Calculated properties

We ran r2SCAN with a full core hole on an O atom (neighbours Ga at 1.83 Å (which has 4 O), Ga at 1.87 Å (4 O), In at 2.27 Å (6 O); 2.13 Å from the defect) at an O vacancy (charge +2; the missing O was bonded to 1 In and 2 Ga; nearest metals Ga at 2.0 Å, Ga at 2.1 Å, In at 2.2 Å, Ga at 3.2 Å and In at 3.2 Å) in amorphous In-Ga oxide (In:Ga = 3:1) (remark: such values missed their lab check; a learned potential made the glass) and found that its shift of the onset of the O K-edge absorption (relative to the same atom without the defect) is 0.13 eV and its shift of the centroid of the O K-edge absorption (relative to the same atom without the defect) is 0.08 eV.
We ran LAK with a full core hole on r2SCAN geometries on an O atom (neighbours Ga at 1.88 Å (which has 4 O), Ga at 1.89 Å (3 O), Ga at 1.92 Å (4 O); 3.01 Å from the defect) at an O vacancy (charge 0; the missing O was bonded to 1 In and 2 Ga; nearest metals Ga at 1.7 Å, In at 1.9 Å, Ga at 2.4 Å, In at 3.3 Å and Ga at 3.4 Å) in amorphous InGaZnO4 quenched at 3 K/ps (remark: such values missed their lab check; a learned potential made the glass) and found that its shift of the onset of the O K-edge absorption (relative to the same atom without the defect) is -0.27 eV and its shift of the centroid of the O K-edge absorption (relative to the same atom without the defect) is 0.37 eV.
We ran LAK with a full core hole on r2SCAN geometries on an O atom (of a hydroxyl; neighbours In at 2.26 Å (which has 6 O), In at 2.28 Å (5 O), In at 2.33 Å (6 O); H at 0.980 Å; 0.98 Å from the defect) at interstitial H (charge +1; as a hydroxyl; nearest metals In at 2.7 Å, In at 2.7 Å, Ga at 2.8 Å, In at 2.8 Å and In at 2.9 Å) in a-In-Ga-O (cation ratio In:Ga = 1:1) (remark: such values missed their lab check; a learned potential made the glass; includes a lasting rearrangement of the glass) and found that its shift of the onset of the O K-edge absorption (relative to the same atom without the defect) is 2.15 eV and its shift of the centroid of the O K-edge absorption (relative to the same atom without the defect) is 0.71 eV.
When an O atom (neighbours Ga at 1.86 Å (which has 4 O), Zn at 2.03 Å (4 O), Zn at 2.07 Å (4 O), In at 2.30 Å (4 O); 2.62 Å from the defect) at an O vacancy (charge 0; the missing O was bonded to 1 In, 1 Ga and 2 Zn; nearest metals Ga at 1.6 Å, In at 1.7 Å, Zn at 2.4 Å, Zn at 2.5 Å and Zn at 3.5 Å) in amorphous In-Ga-Zn oxide (In:Ga:Zn = 4:1:1) is calculated with r2SCAN with half a core hole (remark: such values missed their lab check; a learned potential made the glass), the shift of the onset of the O K-edge absorption (relative to the same atom without the defect) is -0.15 eV and the shift of the centroid of the O K-edge absorption (relative to the same atom without the defect) is 0.07 eV.
When an O atom (neighbours In at 2.08 Å (which has 6 O), In at 2.14 Å (5 O), In at 2.15 Å (5 O), In at 2.63 Å (5 O); 2.65 Å from the defect) at an O vacancy (charge 0; the missing O was bonded to 3 In; nearest metals In at 1.8 Å, In at 1.8 Å, In at 2.1 Å, Ga at 3.6 Å and Zn at 3.7 Å) in amorphous indium gallium zinc oxide with an atomic ratio of In:Ga:Zn = 3:1:2 is calculated with LAK with a full core hole on r2SCAN geometries (remark: such values missed their lab check; a learned potential made the glass), the shift of the onset of the O K-edge absorption (relative to the same atom without the defect) is -0.37 eV and the shift of the centroid of the O K-edge absorption (relative to the same atom without the defect) is -0.07 eV.
We ran r2SCAN with half a core hole on an O atom (neighbours In at 2.07 Å (which has 5 O), In at 2.17 Å (6 O), In at 2.24 Å (6 O); 2.66 Å from the defect) at an O vacancy (charge +2; the missing O was bonded to 4 In; nearest metals In at 2.1 Å, In at 2.2 Å, In at 2.3 Å, In at 2.7 Å and In at 3.5 Å) in amorphous In2O3 (remark: such values missed their lab check; a learned potential made the glass; the structure isn't a minimum in HSE06; includes a lasting rearrangement of the glass) and found that its shift of the onset of the O K-edge absorption (relative to the same atom without the defect) is -0.68 eV and its shift of the centroid of the O K-edge absorption (relative to the same atom without the defect) is -0.31 eV.
We ran LAK with a full core hole on r2SCAN geometries on an O atom (of a hydroxyl; neighbours Zn at 2.02 Å (which has 4 O), In at 2.21 Å (6 O), Zn at 2.27 Å (5 O); H at 0.990 Å; 0.99 Å from the defect) at interstitial H (charge +1; as a hydroxyl; nearest metals Zn at 2.4 Å, In at 2.5 Å, Zn at 2.6 Å, In at 2.6 Å and In at 2.7 Å) in a-In-Zn-O (cation ratio In:Zn = 1:1) (remark: such values missed their lab check; a learned potential made the glass) and found that its shift of the onset of the O K-edge absorption (relative to the same atom without the defect) is 1.62 eV and its shift of the centroid of the O K-edge absorption (relative to the same atom without the defect) is 1.00 eV.
When an O atom (neighbours Zn at 2.12 Å (which has 4 O), In at 2.13 Å (5 O), In at 2.16 Å (5 O), Zn at 2.17 Å (5 O); 2.27 Å from the defect) at an O vacancy (charge +2; the missing O was bonded to 1 In and 3 Zn; nearest metals Zn at 2.0 Å, In at 2.3 Å, Zn at 2.4 Å, Zn at 2.5 Å and In at 3.6 Å) in amorphous indium gallium zinc oxide with an atomic ratio of In:Ga:Zn = 5:1:6 is calculated with LAK with a full core hole on r2SCAN geometries (remark: such values missed their lab check; a learned potential made the glass), the shift of the onset of the O K-edge absorption (relative to the same atom without the defect) is -0.15 eV and the shift of the centroid of the O K-edge absorption (relative to the same atom without the defect) is -0.12 eV.
When an O atom (neighbours Ga at 1.89 Å (which has 4 O), Zn at 1.97 Å (3 O), Zn at 2.09 Å (5 O), In at 2.16 Å (5 O); 2.58 Å from the defect) at an O vacancy (charge +2; the missing O was bonded to 2 In and 2 Zn; nearest metals In at 2.2 Å, In at 2.3 Å, Zn at 2.4 Å, Zn at 2.8 Å and Zn at 3.0 Å) in amorphous indium gallium zinc oxide with an atomic ratio of In:Ga:Zn = 3:1:1 is calculated with r2SCAN with a full core hole (remark: such values missed their lab check; a learned potential made the glass), the shift of the onset of the O K-edge absorption (relative to the same atom without the defect) is -0.22 eV and the shift of the centroid of the O K-edge absorption (relative to the same atom without the defect) is -0.09 eV.
When an O atom (of a hydroxyl; neighbours In at 2.12 Å (which has 6 O), Zn at 2.15 Å (5 O), In at 2.34 Å (6 O); H at 1.005 Å; 1.0 Å from the defect) at interstitial H (charge +1; as a hydroxyl; nearest metals In at 2.5 Å, In at 2.7 Å, In at 2.8 Å, Zn at 2.8 Å and In at 2.9 Å) in amorphous indium gallium zinc oxide with an atomic ratio of In:Ga:Zn = 2:1:2 is calculated with r2SCAN with half a core hole (remark: such values missed their lab check; a learned potential made the glass; includes a lasting rearrangement of the glass), the shift of the onset of the O K-edge absorption (relative to the same atom without the defect) is 1.65 eV and the shift of the centroid of the O K-edge absorption (relative to the same atom without the defect) is 1.85 eV.
We ran LAK with a full core hole on r2SCAN geometries on an O atom (neighbours In at 2.13 Å (which has 5 O), In at 2.16 Å (5 O), Ga at 2.20 Å (5 O), In at 2.33 Å (5 O); 2.44 Å from the defect) at an O vacancy (charge +2; the missing O was bonded to 4 In; nearest metals In at 2.1 Å, In at 2.5 Å, In at 2.6 Å, In at 2.7 Å and Zn at 3.6 Å) in amorphous In-Ga-Zn oxide (In:Ga:Zn = 2:1:1) (remark: such values missed their lab check; a learned potential made the glass) and found that its shift of the onset of the O K-edge absorption (relative to the same atom without the defect) is -0.28 eV and its shift of the centroid of the O K-edge absorption (relative to the same atom without the defect) is -0.30 eV.
When an O atom (neighbours Ga at 1.85 Å (which has 4 O), Ga at 1.85 Å (4 O), Zn at 1.89 Å (3 O); 2.84 Å from the defect) at an O vacancy (charge 0; the missing O was bonded to 2 Ga and 1 Zn; nearest metals Ga at 1.5 Å, Ga at 1.8 Å, Zn at 2.7 Å, Ga at 3.4 Å and Zn at 3.5 Å) in amorphous indium gallium zinc oxide with an atomic ratio of In:Ga:Zn = 1:3:2 is calculated with r2SCAN with half a core hole (remark: such values missed their lab check; a learned potential made the glass), the shift of the onset of the O K-edge absorption (relative to the same atom without the defect) is 0.29 eV and the shift of the centroid of the O K-edge absorption (relative to the same atom without the defect) is 0.10 eV.
When an O atom (neighbours Ga at 1.95 Å (which has 4 O), In at 2.10 Å (6 O), In at 2.12 Å (6 O); 3.27 Å from the defect) at an O vacancy (charge 0; the missing O was bonded to 1 Ga and 2 Zn; nearest metals Ga at 1.6 Å, Zn at 1.7 Å, Zn at 1.7 Å, Zn at 3.0 Å and Zn at 3.2 Å) in amorphous indium gallium zinc oxide with an atomic ratio of In:Ga:Zn = 5:1:3 is calculated with r2SCAN with half a core hole (remark: such values missed their lab check; a learned potential made the glass), the shift of the onset of the O K-edge absorption (relative to the same atom without the defect) is -0.28 eV and the shift of the centroid of the O K-edge absorption (relative to the same atom without the defect) is 0.07 eV.
When an O atom (of a hydroxyl; neighbours In at 2.24 Å (which has 5 O), In at 2.29 Å (6 O), In at 2.34 Å (6 O); H at 0.974 Å; 0.97 Å from the defect) at interstitial H (charge +1; as a hydroxyl; nearest metals In at 2.6 Å, In at 2.7 Å, In at 2.8 Å, Ga at 3.0 Å and In at 3.2 Å) in amorphous indium gallium zinc oxide with an atomic ratio of In:Ga:Zn = 10:1:1 is calculated with r2SCAN with a full core hole (remark: such values missed their lab check; a learned potential made the glass), the shift of the onset of the O K-edge absorption (relative to the same atom without the defect) is 2.37 eV and the shift of the centroid of the O K-edge absorption (relative to the same atom without the defect) is 0.89 eV.
We ran r2SCAN with half a core hole on an O atom (neighbours Ga at 1.90 Å (which has 4 O), Zn at 2.02 Å (5 O), Zn at 2.07 Å (4 O), Zn at 2.10 Å (5 O); 3.96 Å from the defect) at an O vacancy (charge 0; the missing O was bonded to 1 In, 1 Ga and 1 Zn; nearest metals Ga at 1.4 Å, Zn at 1.5 Å, In at 2.8 Å, Ga at 3.3 Å and Zn at 3.5 Å) in amorphous indium gallium zinc oxide with an atomic ratio of In:Ga:Zn = 1:1:4 (remark: such values missed their lab check; a learned potential made the glass) and found that its shift of the onset of the O K-edge absorption (relative to the same atom without the defect) is -0.26 eV and its shift of the centroid of the O K-edge absorption (relative to the same atom without the defect) is -0.23 eV.
We ran r2SCAN with half a core hole on an O atom (neighbours Zn at 1.97 Å (which has 4 O), Zn at 2.00 Å (4 O), Zn at 2.05 Å (4 O), Zn at 2.16 Å (4 O); 1.97 Å from the defect) at an O vacancy (charge +2; the missing O was bonded to 2 In and 2 Zn; nearest metals Zn at 1.8 Å, Zn at 2.4 Å, In at 2.6 Å, Zn at 2.6 Å and In at 2.7 Å) in a-In-Zn-O (cation ratio In:Zn = 1:3) (remark: such values missed their lab check; a learned potential made the glass) and found that its shift of the onset of the O K-edge absorption (relative to the same atom without the defect) is -0.29 eV and its shift of the centroid of the O K-edge absorption (relative to the same atom without the defect) is -0.27 eV.
When an O atom (neighbours Ga at 1.85 Å (which has 4 O), In at 2.08 Å (5 O), In at 2.19 Å (4 O); 3.57 Å from the defect) at an O vacancy (charge 0; the missing O was bonded to 1 In, 1 Ga and 2 Zn; nearest metals Zn at 1.6 Å, In at 1.9 Å, Zn at 2.3 Å, Ga at 2.5 Å and Zn at 3.2 Å) in amorphous indium gallium zinc oxide with an atomic ratio of In:Ga:Zn = 1:1:2 is calculated with r2SCAN with half a core hole (remark: such values missed their lab check; a learned potential made the glass; it may ionize in a larger cell; includes a lasting rearrangement of the glass), the shift of the onset of the O K-edge absorption (relative to the same atom without the defect) is -0.64 eV and the shift of the centroid of the O K-edge absorption (relative to the same atom without the defect) is -0.10 eV.
We ran LAK with a full core hole on r2SCAN geometries on an O atom (neighbours Ga at 1.85 Å (which has 4 O), Zn at 1.95 Å (4 O), In at 2.09 Å (4 O); 3.35 Å from the defect) at an O vacancy (charge 0; the missing O was bonded to 1 In, 2 Ga and 1 Zn; nearest metals Ga at 1.6 Å, In at 1.6 Å, Zn at 1.9 Å, Ga at 3.2 Å and Ga at 3.2 Å) in amorphous indium gallium zinc oxide with an atomic ratio of In:Ga:Zn = 1:2:1 (remark: such values missed their lab check; a learned potential made the glass; includes a lasting rearrangement of the glass) and found that its shift of the onset of the O K-edge absorption (relative to the same atom without the defect) is -0.15 eV and its shift of the centroid of the O K-edge absorption (relative to the same atom without the defect) is 0.16 eV.
We ran LAK with a full core hole on r2SCAN geometries on an O atom (of a hydroxyl; neighbours In at 2.08 Å (which has 6 O), In at 2.20 Å (5 O); H at 0.971 Å; 0.97 Å from the defect) at interstitial H (charge +1; as a hydroxyl; nearest metals Ga at 2.4 Å, Zn at 2.5 Å, In at 2.5 Å, Zn at 2.7 Å and In at 2.7 Å) in amorphous indium gallium zinc oxide with an atomic ratio of In:Ga:Zn = 4:2:3 (remark: such values missed their lab check; a learned potential made the glass) and found that its shift of the onset of the O K-edge absorption (relative to the same atom without the defect) is 2.15 eV and its shift of the centroid of the O K-edge absorption (relative to the same atom without the defect) is 0.90 eV.
When an O atom (of a hydroxyl; neighbours Zn at 2.08 Å (which has 5 O), Zn at 2.15 Å (5 O), In at 2.32 Å (6 O); H at 0.966 Å; 0.97 Å from the defect) at interstitial H (charge +1; as a hydroxyl; nearest metals Zn at 2.5 Å, Zn at 2.5 Å, Zn at 2.5 Å, In at 2.6 Å and Zn at 3.1 Å) in amorphous indium gallium zinc oxide with an atomic ratio of In:Ga:Zn = 1:3:6 is calculated with LAK with a full core hole on r2SCAN geometries (remark: such values missed their lab check; a learned potential made the glass), the shift of the onset of the O K-edge absorption (relative to the same atom without the defect) is 1.74 eV and the shift of the centroid of the O K-edge absorption (relative to the same atom without the defect) is 0.86 eV.